Calculations on the Mn–Be complex (Mn(Ga)–Be(i)) in wurtzite gallium mononitride (space group P6_3mc, #186) (charge +2, spin 2, about Cs symmetry, nucleus: Ga with 4 N at 1.92 to 1.95 Å, 3.24 Å from the atom with the most spin, mean of 2 alike) with hybrid DFT (HSE06) (remark: the sign means little, as η is near 1) yield a quadrupole coupling eQVzz/h of ⁶⁹Ga of 6.52 MHz and a field-gradient asymmetry η of 0.98.
Calculations on vanadium at the Ga position in β-gallium sesquioxide (charge 0, spin 1, on the Ga site with 6 O at a mean 2.00 Å, about Cs symmetry, nucleus: Ga with 4 O at 1.83 to 1.86 Å, 3.43 Å from the atom with the most spin, mean of 2 alike) with DD-PBE0 on HSE06 geometries yield a quadrupole coupling eQVzz/h of ⁶⁹Ga of 15.1 MHz and a net spin on the atom (in its Voronoi cell) of 0.001 electrons.